We ran r²SCAN+rVV10 on a single H adatom on Rh(100) (remark: the program warned about an electronic state) and found that its distance to the closest Rh atom at the transition state for the easiest surface hop is 1.84 Å, its saddle-point height over the outermost atom of the clean surface, lowest-energy hopping path is 0.77 Å, its Bader charge at the transition state of the lowest-barrier hop is -0.17 e and its size of the adatom's Hirshfeld spin moment at the activated state of the easiest hop is 0.00 Bohr magnetons.